Computed values

Formula & Symmetry & System & experimental value & Method & Calculated VBM–CBM gap [eV] \\
\hline
InGaZnO$_4$ & #160 & - & InGaZnO4 (R-3m): band gap 3.5 eV (single crystal) & BLYP & 1.37 \\
ZrHf3N4 & Cmmm & on the lattice of ZrTi3N4 & - & HSE & 0.00 \\
CoAl$_3$ & #194 & +2.25% [0001] uniaxial strain, lateral dimensions fixed & - & HSE12s & 0.00 \\
Ti$_3$Fe$_4$Ga & #123 & (001) plane strained biaxially by +4.5% & - & HSE & 0.00 \\
RbNaZnS$_2$ & #15 & - & - & mBJ & 4.37 \\
ordered Ta$_{0.5}$Nb$_{0.5}$W$_3$ & #65 & - & - & PBEsol+DMFT & 0.00 \\
NbRh & #65 & - & NbRh (L1_0, P4/mmm): band gap 0 eV (a metal, no gap) & LAK & 0.00 \\
La2Ag3Pd & Pmm2 & - & - & r²SCAN & 0.00 \\
MgNbCu$_2$ & #225 & - & - & TPSS & 0.00 \\
FePt & #166 & - & FePt (P4/mmm): band gap 0 eV (metallic, no gap) & LDA (VWN) & 0.00 \\
Rb$_2$CdGeSe$_4$ & #82 & +3% [100]/[001] shear strain & - & r2SCAN0 & 3.38 \\
TaCo$_4$Al$_5$ & #123 & - & - & r2SCAN+rVV10 & 0.00 \\
Y$_2$SO$_6$ & #121 & - & - & LDA & 5.08 \\
La6GdSe8 & #225 & -2.4% biaxial strain in the (001) plane & - & GGA-PBEsol & 0.00 \\
PdPt$_3$In$_4$ & #229 & - & - & HSE & 0.00 \\
C$_8$H$_8$BrNSe$_2$ & #4 & - & - & DD-RSH-CAM & 3.01 \\
orthorhombic MnCoSi & - & - & - & PBEsol+SOC & 0.00 \\
Gd$_2$MoO$_2$ & #139 & under uniaxial strain of +2% in the [001] direction & - & r²SCAN & 0.00 \\
BiSeCl & #11 & - & - & HSE06+D3 & 1.82 \\
Sn$_3$S & #25 & (001) plane strained biaxially by +1% & - & SCAN & 0.00 \\
AcCd$_2$BiO$_6$ & #146 & R3 atomic arrangement with 71% mixed pairs & - & B1WC & 2.14 \\
La$_2$Pd$_2$Sn & #127 & - & - & HSE & 0.00 \\
C$_6$H$_8$Cl$_2$N$_2$Ni & #13 & P = 1.5 GPa & - & B3LYP & 3.67 \\
TiSeTe & #11 & - & - & MS0 & 0.00 \\
4H-ZnS & - & under uniaxial strain of -1% in the [1-100] direction & unstrained ZnS (4H, P63mc): band gap 3.85 eV & B3PW91 & 3.54 \\
LiZn$_2$ScO$_4$ & #121 & lattice fixed to that of LiZn$_2$GaO$_4$ & - & HSE & 4.55 \\
LiAgCrO$_4$ & #82 & - & - & revTPSS & 1.47 \\
ZrTiSe4 & C2 & - & - & HSE12s+SOC & 0.40 \\
ordered Sn$_{0.5}$Ge$_{0.5}$S$_{0.5}$Te$_{0.5}$ & #6 & under uniaxial strain of -1.5% in the [010] direction & - & r2SCAN0 & 1.43 \\
C$_{26}$H$_{10}$N$_4$S$_4$ & #2 & - & - & vdW-DF2 & 0.46 \\
ordered Sr$_{0.5}$Ca$_{0.5}$PdAl$_2$Si & #5 & - & - & r²SCAN & 0.00 \\
MgCl2 & - & sheet, +0.5% biaxial strain in its plane & - & HSE12s & 7.65 \\